Zr5Te4 [#87], (110) slab, slab: large
functional: DFT (r2SCAN)
adsorption energy of H by r2SCAN: -0.74 eV
adsorption energy of N by r2SCAN: -0.63 eV
adsorption energy of H less that of N by r2SCAN: -0.11 eV